Crystal & Symmetry & Case & Functional & Remark & Result \\
\hline
Al2InScN4 & #166 & P = 2.5 GPa & r2SCAN & doubtful: the k-mesh, or the interpolation on it, may be too coarse & direction-averaged lattice contribution to the thermal conductivity at 300 K 12.62 W/m-K; c-axis phonon thermal conductivity κ_ph at T = 300 K 8.344 W/m-K; average lattice thermal conductivity of the isotopically pure crystal at 300 K 12.63 W/m-K \\
Ag2SrGeS4 & #23 & - & PBEsol & without LO-TO splitting & highest phonon wavenumber at q = 0 (without LO–TO splitting) 384 cm^-1 \\
SrAg2PbCl6 & R-3 & +1.5% uniaxial strain along [1-100] & r²SCAN+rVV10 & - & theoretical electronic band gap 3.6 eV \\
NbCoCuAl & F-43m & - & HSE06 & - & theoretical smallest valence-to-conduction band gap at the same k-point 1.076 eV \\
TiSeTe & #216 & - & HSE06 & - & theoretical electronic band gap 0.0 eV \\
AuLaS2 & #12 & - & r²SCAN+D4 & - & theoretical electronic band gap 1.9 eV \\
ScZnSe2 & #166 & - & HISS & - & theoretical electronic band gap 0.0 eV \\
InP3Sb4 & Cm & on the lattice of InB3Sb4 & PBEsol & - & N(E) within ~0.2 eV of E_F 0.471 states/eV per atom \\
SnHfO4 & #15 & (100)-plane biaxial strain: +1.5% & r2SCAN & - & theoretical smallest valence-to-conduction band gap at the same k-point 3.762 eV \\
GaAlY6C2 & #225 & - & HSE12+SOC & - & Poisson's ratio from the Hill-averaged bulk and shear moduli 0.161; longitudinal sound speed in the polycrystalline material 6.292 km/s; transverse wave speed c_T in a polycrystalline solid 3.998 km/s; Θ_D (elastic) 460.1 K \\
Zn3SO2 & #6 & - & DSH & - & theoretical electronic band gap 2.1 eV \\
In2Al5As4P3 & R3m & -1% biaxial strain in the (0001) plane & r2SCAN & - & wavenumber of the lowest-lying optical phonon at the Brillouin zone centre (negative if imaginary) 35.05 cm^-1; average ε_∞ 8.450; static refractive index n(0) averaged over directions 2.907 \\